Calculated properties

A Zn atom (bonded to 4 O; 3.64 Å from the defect) at an O vacancy holding one H (charge -1; as H on metal; the missing O was bonded to 1 In and 3 Zn; nearest metals Zn at 1.7 Å, Zn at 1.9 Å, In at 2.1 Å, Zn at 2.6 Å and Zn at 2.9 Å) in amorphous In-Zn mixed oxide with a molar In-to-Zn ratio of 1:5 was studied in HSE06 on r2SCAN geometries (remark: such values missed their lab check; a learned potential made the glass; it may ionize in a larger cell; metals trap two of the electrons, and in HSE06 such forms are almost never as stable as charge +1), where its C_Q (e²qQ/h) of ⁶⁷Zn equals 28.0 MHz.
Within HSE06 on r2SCAN geometries, a Zn atom (bonded to 5 O; 2.50 Å from the defect) at interstitial H (charge -1; as a hydroxyl; nearest metals Zn at 2.3 Å, Zn at 2.4 Å, Zn at 2.5 Å, Zn at 2.5 Å and Zn at 2.5 Å) in amorphous In-Zn mixed oxide with a molar In-to-Zn ratio of 1:3 (remark: such values missed their lab check; a learned potential made the glass; it may ionize in a larger cell; metals trap two of the electrons, and in HSE06 such forms are almost never as stable as charge +1) is found to have a C_Q (e²qQ/h) of ⁶⁷Zn of 19.4 MHz.
A Zn atom (bonded to 4 O; 3.91 Å from the defect) at an O vacancy (charge 0; the missing O was bonded to 2 Ga and 1 Zn; nearest metals Ga at 1.3 Å, Ga at 1.5 Å, Zn at 2.6 Å, Zn at 3.1 Å and Zn at 3.1 Å) in amorphous Ga-Zn mixed oxide with a molar Ga-to-Zn ratio of 1:5 was studied in LAK on r2SCAN geometries (remark: such values missed their lab check; a learned potential made the glass), where its C_Q (e²qQ/h) of ⁶⁷Zn equals -21.6 MHz.
A Zn atom (bonded to 4 O; 1.68 Å from the defect) at an O vacancy (charge 0; the missing O was bonded to 4 Zn; nearest metals Zn at 1.7 Å, Zn at 1.8 Å, Zn at 2.0 Å, Zn at 3.1 Å and Zn at 3.3 Å) in amorphous Ga-Zn oxide (Ga:Zn = 1:2) was studied in HSE06 on r2SCAN geometries (remark: such values missed their lab check; a learned potential made the glass), where its C_Q (e²qQ/h) of ⁶⁷Zn equals -18.6 MHz.